{"formula": "Mg3BN3", "sg": "P4/mmm, #123", "case": "+1.5% axial strain along [001] at fixed cross-section", "xc": "GW (G₀W₀@HSE06)", "calculated Eg [eV]": 2.17}
{"formula": "monoclinic TaInO4", "xc": "PBEsol", "direction-averaged hole mass mh (harmonic mean) [mₑ]": 1.980}